a free-standing (101) film of 5 cation layers cut from tetragonal (P42/nmc) ZrO2, indexed on a 3.6 × 3.6 × 5.2 Å cell, with 4 × (O replaced by NH) on each face per 45 Å² cell; LDA on r2SCAN+rVV10 geometries (remark: not checked against measurements; sensitive to the arrangement of H); magnitude of the vacuum-level offset between the two faces: 0.01 eV
a free-standing (100) film of 6 cation layers cut from monoclinic (P21/c) HfO2, with 2 HF taken up on each face per 27 Å² cell; PBEsol on r2SCAN+rVV10 geometries (remark: not checked against measurements; sensitive to the arrangement of H); magnitude of the vacuum-level offset between the two faces: 0.00 eV
freestanding (101)-oriented tetragonal Hf0.5Zr0.5O2 (P42/nmc) thin film with a thickness of 5 cation layers, indices defined for lattice constants 3.6, 3.6, 5.2 Å, hafnium and zirconium occupying alternate planes, double-sided adsorption with 1 H2O per side in a 45 Å² cell; r2SCAN on r2SCAN+rVV10 geometries (remark: not checked against measurements; sensitive to the arrangement of H); magnitude of the vacuum-level offset between the two faces: 0.04 eV